3C-CSi, manganese at the silicon position, global-minimum configuration found for each charge state
functional: hybrid DFT (HSE06)
remark: not checked against measurements
lowest principal elastic dipole moment at charge 0 (positive sign: defect expands the lattice): 1.9 eV
intermediate principal elastic dipole component, charge 0 (sign convention: positive = expansive): 1.9 eV
largest eigenvalue of the defect force-dipole tensor at charge 0 (positive when the defect expands the lattice): 9.4 eV

HfO2 (Pca21), F on O's site next to a vacancy of O, in its lowest form at each charge
functional: DFT (r2SCAN)
remark: not checked against measurements
minimum principal component of the elastic dipole tensor, charge state -1, Fermi level at the valence band maximum (positive for expansion): -3.7 eV
intermediate principal value of the elastic dipole tensor (positive = expansive) for charge state -1, Fermi level at the VBM: 2.9 eV
highest elastic dipole principal value for the defect with charge -1, Fermi level at the top of the valence band (expansion positive): 5.0 eV